Calculated properties

Task: estimate the HSE06 result for Va_{In}⁰ (site 4 of 6) in As₃In₆P₂Sb (P3m1, #156) (36-atom simulation cell).
Answer: electronic DOS in a window of about ±0.4 eV centered on the Fermi energy 0.294 states/eV per atom

Q: What does r2SCAN give for SSe₃TeZn₅ (R3m, #160)?
A: The formation energy from the elements is -0.79 eV atom⁻¹.

Q: What does PET-OMat-S+D3(BJ) (machine-learned potential) give for ordered In₁.₅Ga₀.₅S₃ (P1, #1)?
A: The formation energy from the elements is -0.66 eV atom⁻¹.

Task: estimate the HSE06 result for Va_{Ag}⁰ in AgF₆Sn (P1̄, #2) (32-atom simulation cell).
Answer: electronic DOS in a window of about ±0.4 eV centered on the Fermi energy 0.236 states/eV per atom

Q: What does r2SCAN give for the (010) surface of TiHf2NbO8 (Cmmm) (10.2 Å film)?
A: The specific surface energy is 0.98 J/m^2.

Q: What does r2SCAN give for Va_{Pd}⁰ in Ga₃PdSr₃ (P1̄, #2) (28-atom simulation cell)?
A: The average displacement of first-nearest-neighbor atoms away from the defect site is -0.038 Å and the maximum change in position of a host atom is 0.498 Å.

Q: What does MACE-MPA-0 (machine-learned potential) give for Se_{Br} in a sheet of BrCaO (sublattice concentration 1/8)?
A: The substitution energy is 2.31 eV.

Task: estimate the optPBE-vdW result for Ba₂ClN₂ (C2/c, #15).
Answer: electronic DOS in a window of about ±0.4 eV centered on the Fermi energy 0.428 states/eV per atom

Task: estimate the EAM (force field) result for Al₄CuTi₅ (P4/mmm, #123).
Answer: lowest zone-centre optic mode frequency (negative when imaginary) 42.79 cm⁻¹

Task: estimate the PET-OMAD-S+D3(BJ) (machine-learned potential) result for a sheet of KPb2C2O6F (P63/mmc) (2 layers).
Answer: cleavage energy E_cl 0.72 J/m^2

Q: What does LDA give for a sheet of WSTe (R3m) (2 layers)?
A: The cleavage energy E_cl is 0.33 J/m^2.

Q: What does PBEsol give for CdHgMg₂SeTe₃ (Pm, #6)?
A: The formation energy from the elements is -0.59 eV atom⁻¹.